{"compound": "Nb₃Co₃Ni₅", "space_group": "Cm, no. 8", "method": "PBE", "D(E) averaged from about 0.4 eV below to about 0.4 eV above EF [states/eV per atom]": 0.966, "spin polarisation of the electronic states near the Fermi level [%]": -7.12, "largest on-site spin moment [Bohr magnetons]": 0.222, "mixing energy relative to Nb₃Co₈ and Nb₃Ni₈ in the C2/m structure [meV atom⁻¹]": 17.11}
{"compound": "InNbSe₂Te₂", "space_group": "P2/m, no. 10", "method": "rev-vdW-DF2", "remark": "doubtful: the average over energy may be far from the value at the Fermi level itself, and can even change the other way", "D(E) averaged from about 0.4 eV below to about 0.4 eV above EF [states/eV per atom]": 0.443}